Simulation summary

Formula  Symmetry  System  Theory  Result
AlNbO₃  P6̄m2, No. 187  temperature: 300  r²SCAN  max. principal κ_L (300 K, BTE, r2SCAN) 56.24 W/m-K; average lattice thermal conductivity κ_L at room temperature without isotope scattering (Boltzmann transport equation, r2SCAN) 45.56 W/m-K; relative weight of four-phonon processes in the scattering of heat-conducting phonons at room temperature (r2SCAN Boltzmann transport) 3.8 %; MFP below which phonons contribute 50% of κ_lat at room temperature (r²SCAN, BTE) 60.0 nm; κ_ph,a (300 K, r2SCAN BTE) 56.24 W/m-K; lattice contribution to the thermal conductivity along b at room temperature (Boltzmann transport, r2SCAN meta-GGA) 56.24 W/m-K
YAcO3  Pnma  -  r²SCAN  heat of formation -3.75 eV atom⁻¹
Zr₈N₇  Fm3̄m, No. 225  spin-orbit: if heavy  phonons alone in r2SCAN, at 300 K  electron-phonon resistivity ρ_e-ph at room temperature 58.37 μΩ·cm; electronic mean free path ℓ at room temperature from r²SCAN, with any spin–orbit coupling correction included 3.1 nm
ScMoO₂  C2/c, No. 15  -  r2SCAN+U  shear modulus μ 64 GPa; modulus of elasticity in tension 167 GPa
Na₄TeI₂  I4/mmm, No. 139  -  r2SCAN+rVV10  atomic volume 33.2 A^3/atom
KCaWReO8  P2/c  -  r²SCAN  atomic volume 14.6 A^3/atom
Li₃InSn₂(010) surface  Cmcm, No. 63  -  r2SCAN+rVV10  γ_surf 0.49 J m-2
Cs₂HfMo₃O₁₂  R32, No. 155  temperature: 300  Boltzmann equation in PET-MAD, on a structure that the potential relaxed and DFT didn't  orientationally averaged κ_ph at room temperature from the BTE with MLIP force constants 1.51 W/m-K; maximum directional lattice thermal conductivity κ_lat at room temperature (BTE with MLIP force constants) 1.83 W/m-K; lowest directional lattice thermal conductivity at room temperature from the Boltzmann transport equation with a machine-learning interatomic potential 1.34 W/m-K; highest-to-lowest directional ratio of lattice thermal conductivity κ_l at room temperature obtained by solving the BTE with a machine learning potential (MLP) 1.36; average isotopically pure lattice thermal conductivity at room temperature (BTE, machine-learning potential) 1.51 W/m-K; mean ratio of phonon linewidth to phonon frequency at room temperature from the Boltzmann equation with MLIP force constants 2.99 %
HgAl₂SiSb₄  I4̄2m, No. 121  temperature: 600, bands: hse06, carriers: electrons, doping: 19  strained cells' stresses (r2SCAN)  longitudinal elastic modulus (AMSET input) 94 GPa
alpha-KrF₂  -  -  r2SCAN+rVV10  atomic volume 17.9 A^3/atom
ScSnTe  P4/nmm  (102) surface  r²SCAN  γ_surf 0.38 J m-2
Ti2MoC2O  P63/mmc  -  PBEsol  atomic volume 9.8 A^3/atom